dissociative electron ionisation of isolated LaI$_2$(OH) (products: LaI$_2$, OH⁺, 2 e⁻) by ωB97M-V//ωB97X-D3(BJ) (remark: not checked against measurements) → thermochemical threshold at 0 K 18.63 eV